DFT results

Task: estimate the r2SCAN, quasi-harmonic to first order result for PdScAs [P-62m].
Answer: r²SCAN linear thermal expansion coefficient α_c at room temperature 7.8 ppm/K